First-principles data

Task: estimate the SevenNet-l3i5+D3(BJ) (machine-learned potential) result for tetragonal CsKHgO2 [#107] (remark: without LO-TO splitting).
Answer: highest phonon wavenumber at q = 0 (without LO–TO splitting) 604 cm⁻¹

Q: What does HSE give for cubic RuPdAs [#216] (remark: without LO-TO splitting)?
A: The highest phonon wavenumber at q = 0 (without LO–TO splitting) is 246 cm⁻¹.

Q: What does DFT-LDA give for tetragonal Cu4Si [#87] ([001] axis strained uniaxially by +2.25%) (remark: without LO-TO splitting)?
A: The highest phonon wavenumber at q = 0 (without LO–TO splitting) is 313 cm⁻¹.

Q: What does r²SCAN give for orthorhombic Mg2ZnO3 [#71] (remark: without LO-TO splitting)?
A: The highest phonon wavenumber at q = 0 (without LO–TO splitting) is 505 cm⁻¹.

Task: estimate the r²SCAN result for rhombohedral CdSn2As2 [#166] (+1.5% [11-20]/[1-100] shear strain) (remark: without LO-TO splitting).
Answer: highest phonon wavenumber at q = 0 (without LO–TO splitting) 184 cm⁻¹

Task: estimate the GGA-PBEsol result for SnGe [Imm2] (+1.12% shear strain between [010] and [100]) (remark: without LO-TO splitting).
Answer: highest phonon wavenumber at q = 0 (without LO–TO splitting) 246 cm⁻¹

Task: estimate the r²SCAN result for triclinic RbLi2BiBr3Cl3 [#1] (under biaxial strain of +1% in the (100) plane, other dimensions fixed) (remark: without LO-TO splitting).
Answer: highest phonon wavenumber at q = 0 (without LO–TO splitting) 273 cm⁻¹

Task: estimate the PET-OMat-S (machine-learned potential) result for rhombohedral Sc4Al3N7 [#166] (remark: without LO-TO splitting).
Answer: highest phonon wavenumber at q = 0 (without LO–TO splitting) 712 cm⁻¹

Q: What does PET-MAD-S 1.6 (machine-learned potential) give for AgCd2InS4 [I-42m] (remark: without LO-TO splitting)?
A: The highest phonon wavenumber at q = 0 (without LO–TO splitting) is 308 cm⁻¹.

Task: estimate the MACE-MPA-0 (machine-learned potential) result for YbHgSn [P63mc] (remark: without LO-TO splitting).
Answer: highest phonon wavenumber at q = 0 (without LO–TO splitting) 133 cm⁻¹

Task: estimate the HSE06+D3(BJ) result for monoclinic SnBrI3 [#4] (at p = 4 GPa) (remark: doubtful; without LO-TO splitting).
Answer: highest phonon wavenumber at q = 0 (without LO–TO splitting) 277 cm⁻¹

Q: What does optB88-vdW give for cubic MgHfNi2 [#225] (remark: without LO-TO splitting)?
A: The highest phonon wavenumber at q = 0 (without LO–TO splitting) is 315 cm⁻¹.

Task: estimate the r²SCAN result for orthorhombic KNa2P [#59] (remark: without LO-TO splitting).
Answer: highest phonon wavenumber at q = 0 (without LO–TO splitting) 235 cm⁻¹

Task: estimate the GGA-PBEsol result for tetragonal Pt3ZnGa2 [#123] (remark: without LO-TO splitting).
Answer: highest phonon wavenumber at q = 0 (without LO–TO splitting) 197 cm⁻¹

Task: estimate the HSE result for hexagonal VCoGe [#194] (-1.6% (0001) biaxial strain) (remark: without LO-TO splitting).
Answer: highest phonon wavenumber at q = 0 (without LO–TO splitting) 330 cm⁻¹

Task: estimate the r²SCAN result for Zn2Cd3Te5 [I-4m2] (remark: without LO-TO splitting).
Answer: highest phonon wavenumber at q = 0 (without LO–TO splitting) 183 cm⁻¹

Q: What does HSE give for cubic CsAu [#225] (remark: without LO-TO splitting)?
A: The highest phonon wavenumber at q = 0 (without LO–TO splitting) is 47 cm⁻¹.

Task: estimate the optB88-vdW result for cubic NaSrP [#216] (remark: without LO-TO splitting).
Answer: highest phonon wavenumber at q = 0 (without LO–TO splitting) 219 cm⁻¹

Task: estimate the r²SCAN result for tetragonal Sc4RuCo [#97] (remark: without LO-TO splitting).
Answer: highest phonon wavenumber at q = 0 (without LO–TO splitting) 257 cm⁻¹

Q: What does DFT-LDA give for L12 Ni3Pd (remark: without LO-TO splitting)?
A: The highest phonon wavenumber at q = 0 (without LO–TO splitting) is 288 cm⁻¹.

Task: estimate the GGA-PBEsol result for rhombohedral GaAlTe3 [#155] (remark: without LO-TO splitting).
Answer: highest phonon wavenumber at q = 0 (without LO–TO splitting) 263 cm⁻¹

Task: estimate the CHGNet 0.3.0 (machine-learned potential) result for rhombohedral Pb4CdSTe4 [#166] (at p = 6 GPa) (remark: without LO-TO splitting).
Answer: highest phonon wavenumber at q = 0 (without LO–TO splitting) 167 cm⁻¹

Q: What does GGA-PBEsol give for rhombohedral ordered Mg0.4Zn0.6S0.8Te0.2 [#160] (+0.75% (0001) biaxial strain) (remark: without LO-TO splitting)?
A: The highest phonon wavenumber at q = 0 (without LO–TO splitting) is 392 cm⁻¹.

Q: What does r²SCAN give for cubic ordered Ga0.75Al0.25Sb [#215] (at p = 8 GPa) (remark: without LO-TO splitting)?
A: The highest phonon wavenumber at q = 0 (without LO–TO splitting) is 366 cm⁻¹.